First-principles data

Formula & System & Functional & Remark & Single-atom removal energy, referenced to an isolated adatom on the surface [eV] \\
\hline
a 6-atom Co cluster on α-cristobalite SiO2(101) with 4.9 Si-CH3 per nm² & lowest form found, unreacted with the surface & rev-vdW-DF2 & the same calculation in r2SCAN+rVV10 missed its lab check; may include a change of the surface itself; rests on an intact structure that is metastable against reacting with the surface & 3.98 \\